DFT results

crystal & space group & case & method & remark & result & measured \\
\hline
orthorhombic Zr2Ge3 & Fdd2 & - & r²SCAN & - & magnetization M 0.00 μ_B/atom & - \\
orthorhombic Mn3B & Cmcm & double counting: fixed, bands: pbesol, kelvin: 600 & PBEsol+DMFT at 600 K with a fixed double counting, paramagnetic & - & DMFT spectral gap in the paramagnetic state 0.0 eV; local magnetic moment at long times in dynamical mean-field theory 2.43 Bohr magnetons; largest instantaneous local magnetic moment along one axis from DMFT 2.95 Bohr magnetons & - \\
trigonal InIrO & P-3 & no spin & r²SCAN & - & heat of formation -0.88 eV/atom & - \\
tetragonal Co5Si3 & I4/mcm & - & r²SCAN & - & max. atomic moment 1.09 Bohr magnetons; magnetization 0.64 T; absolute DOS spin polarization at EF 56 %; energy gain of the FM state over the most stable alternative spin configuration 31 meV per magnetic atom & - \\
tetragonal TeO2 & I-42d & (211)-oriented surface & r2SCAN+rVV10 & - & surface energy per unit area 0.49 J m⁻² & - \\
MgThN2 & P3m1 & - & r²SCAN & - & theoretical density 7.26 g/cm3; decomposition energy (negative if stable) 96 meV atom⁻¹; E_coh 5.67 eV/atom & - \\
Cu2Ga5O2N & Cc & - & r²SCAN & - & heat of formation -0.79 eV/atom & - \\
monoclinic Y2CrO6 & Pc & - & r²SCAN & - & heat of formation -3.02 eV/atom & - \\
NiSbAs & Cc & - & r²SCAN & - & theoretical density 6.92 g/cm3; decomposition energy (negative if stable) 142 meV atom⁻¹; E_coh 3.45 eV/atom & - \\
GaMoTe2 & P-1 & - & r2SCAN+rVV10 & - & mean atomic volume 33.4 Å^3/atom & - \\
NdCrO3 & Pnma & - & r²SCAN & - & shear modulus 99 GPa; Young modulus 254 GPa & - \\
tetragonal InZrSbO6 & P4_2nm & - & r2SCAN+rVV10 & - & theoretical minimum direct band gap 3.21 eV & - \\
orthorhombic TiW2Ni & Pmma & - & r²SCAN & - & max. atomic moment 0.33 Bohr magnetons; magnetization 0.00 T; absolute DOS spin polarization at EF 0.00 % & - \\
monoclinic Sc2RhO5 & C2/m & - & r²SCAN & - & theoretical density 4.40 g/cm3; decomposition energy (negative if stable) 180 meV atom⁻¹; E_coh 6.05 eV/atom; total density of states (TDOS) at EF 0.12 per eV per atom & - \\
trigonal BeGe2P2 & P-3m1 & - & r2SCAN+rVV10 & - & theoretical density 3.88 g/cm3; decomposition energy (negative if stable) 172 meV atom⁻¹; E_coh 3.92 eV/atom; total density of states (TDOS) at EF 0.17 per eV per atom & - \\
tetragonal Al2Si & P4/mmm & - & r²SCAN & - & magnetization M 0.00 μ_B/atom & - \\
triclinic TlNiInI6 & P-1 & - & r2SCAN+U & - & mean atomic volume 46.6 Å^3/atom & - \\
triclinic InTaF8 & P-1 & - & r2SCAN+rVV10 & - & mean atomic volume 16.1 Å^3/atom & - \\
triclinic RuIrO3 & P-1 & - & r²SCAN & - & magnetization M 0.00 μ_B/atom & - \\
HfWO5 & P-1 & - & HSE06+D3 & - & theoretical E_gap 4.51 eV & - \\
triclinic LaSc3Si3 & P-1 & - & r²SCAN & the magnetic order is undecided & max. atomic moment 0.17 Bohr magnetons; magnetization 0.02 T; absolute DOS spin polarization at EF 9 %; energy gain of the FM state over the most stable alternative spin configuration 0.0 meV per magnetic atom & - \\
Sr2CoSe4 & P21/c & - & r²SCAN & - & heat of formation -1.41 eV/atom & - \\
cubic Zn2SiO4 & Fd-3m & (310)-oriented surface & r²SCAN & - & surface energy per unit area 1.25 J m⁻² & - \\
tetragonal MnZn2Ga2P4 & P-42_1m & - & r2SCAN+rVV10 & - & heat of formation -0.42 eV/atom & - \\
trigonal BaZrO2 & P3m1 & - & r²SCAN & - & heat of formation -2.58 eV/atom & - \\
Ca3CSe & P3m1 & no spin & r²SCAN & - & theoretical density 2.52 g/cm3; E_coh 4.25 eV/atom; total density of states (TDOS) at EF 0.341 per eV per atom & - \\
orthorhombic ZrTi2Fe2Rh3Sn3 & Imm2 & - & r²SCAN & - & shear modulus 61 GPa; Young modulus 161 GPa & - \\
hexagonal SmTc3B2 & P6/mmm & - & r²SCAN & - & shear modulus 70 GPa; Young modulus 187 GPa & - \\
orthorhombic Pr3Lu3CrSbTe & Pnnm & - & r2SCAN+DMFT at 600 K with a fixed double counting, paramagnetic & 4f levels left out; 4f moments left out & DMFT spectral gap in the paramagnetic state 0.0 eV; instantaneous local moment from dynamical mean-field theory 3.97 Bohr magnetons; local magnetic moment at long times in dynamical mean-field theory 3.78 Bohr magnetons & - \\
FeNi3Ge3As & Pm & double counting: fixed, bands: r2scan, kelvin: 600 & r2SCAN+DMFT at 600 K with a fixed double counting, paramagnetic & - & DMFT spectral gap in the paramagnetic state 0.0 eV; m*/m_band (DMFT) 1.41; DMFT-calculated electronic heat capacity coefficient per f.u. 10.9 mJ/(mol K²); largest dynamically screened local magnetic moment along a single axis in the paramagnetic phase (DMFT) 0.48 Bohr magnetons; largest instantaneous local magnetic moment along one axis from DMFT 1.76 Bohr magnetons & - \\
RuO2 & P42/mnm & (101) surface & r²SCAN & - & work function φ 5.31 eV & RuO2 (tetragonal, P42/mnm): work function 5.2 eV \\
monoclinic Mg4SnB2 & C2/m & - & r²SCAN & - & magnetization M 0.00 μ_B/atom & - \\